Simulation summary

optB88-vdW gives a (010)-oriented surface of orthorhombic BaH₂ (8.2 Å slab) an IP of 3.91 eV.
PET-OMat-S (machine-learned potential) predicts that Ag substituting for Au in ScAuSi (P-6m2) (1 in 8) has a substitution energy of 0.93 eV.
DFT (r2SCAN) predicts that a (112̄0)-oriented surface of rhombohedral B₂NP (R3m, no. 160) (7.2 Å slab) (remark: doubtful: it includes the strain energy of another functional's geometry) has an E_surf of 0.55 J/m2.
PBE+D3(BJ) gives a sheet of Fe3SSe2 (P3m1) (1 layer) (remark: doubtful) an E_vac − EF of 4.64 eV.
DFT (LDA) predicts that a neutral P vacancy (VP) in rhombohedral ordered Ga₀.₅Al₀.₅P₀.₂₅Sb₀.₇₅ (R3m, no. 160) (32 atoms/cell) has a density of states N(E) averaged over approximately EF ± 0.4 eV of 0.152 states/eV per atom.
DFT (r2SCAN) gives CsRbPdBr6 (F-43m) a CBM effective mass of 0.55 m_e.
In the lab, bulk GaS (P63/mmc) shows a smallest direct gap of 2.83 eV (single crystal, 298 K, peak position, possibly excitonic, reflection peak). GLLB-SC gives a two-dimensional structure of 2H-GaS (N = 4 layers) a calculated Eg (direct) of 3.146 eV.
rev-vdW-DF2 gives Sb on the Te site (SbTe) (next to 3 W) in trigonal TaW₃S₆Te₂ (P3m1, no. 156) (25% Sb doping) a lattice parameter along the a axis of 3.234 angstrom, a c of 26.07 angstrom, a mean dopant–neighbour distance over the 3 closest atoms of 2.878 angstrom and a relative variation of the volume per atom of -0.844 %.
rev-vdW-DF2 predicts that In on the Pb site (InPb) (site 3 of 4) in tetragonal Pb₂ZnO₃ (P4mm, no. 99) (12.5% In doping) has a lattice parameter along the a axis of 4.005 angstrom, a c of 13.34 angstrom, a mean dopant–neighbour distance over the 4 closest atoms of 2.230 angstrom and a relative variation of the volume per atom of -0.644 %.
PBEsol+U gives a neutral Fe vacancy (site 1 of 2) in MnFe3F8 (Cmmm) (24-atom cell) (remark: not the ground state) a net spin magnetic moment per cell of 32 μ_B and a maximum site-projected spin moment of 4.725 μ_B.
SCAN predicts that a (010)-oriented surface of orthorhombic HfSiO₄ (Cmmm, no. 65) (13.0 Å slab) has an E_vac − E_CBM of 5.64 eV.
In the lab, CdO (Fm-3m) shows a mean surface energy of 0.5 J/m² (rough surface enthalpy from heat of dissolution of powder, heat of solution calorimetry). DFT (r2SCAN) gives a (110)-oriented surface of cubic CdO (F4̄3m, no. 216) (5.4 Å slab) an E_surf of 0.93 J/m2.
PBE+D3(BJ) predicts that a (010)-oriented surface of monoclinic GaAlS₃ (Cm, no. 8) (7.2 Å slab) has an IP of 5.38 eV.
DFT (LDA) predicts that Pt substituting for Pd in sudburyite (PdSb) (P63/mmc) (1 in 16) has a density of states N(E) averaged over approximately EF ± 0.4 eV of 0.472 states/eV per atom.
DFT (r2SCAN) gives a two-dimensional structure of 3R-NbS₂ (N = 2 layers) a density of states N(E) averaged over approximately EF ± 0.2 eV of 0.830 states/eV per atom.
DFT (PBEsol) gives monoclinic IrTe₂ (C2/m, no. 12) a density of states N(E) averaged over approximately EF ± 0.2 eV of 0.198 states/eV per atom.